DFT results

formula, case, method, remark, ¹⁷O C_Q [MHz]
amorphous InGaZnO4 (cooled at 270 K/ps), "O atom (bonded to 1 In, 1 Ga and 2 Zn; 2.49 Å from the defect) at interstitial H (charge +1; as a hydroxyl; nearest metals Ga at 2.4 Å, Zn at 2.4 Å, Zn at 2.6 Å, Zn at 2.9 Å and Zn at 3.2 Å)", HSE06 on r2SCAN geometries, such values missed their lab check; a learned potential made the glass, 2.59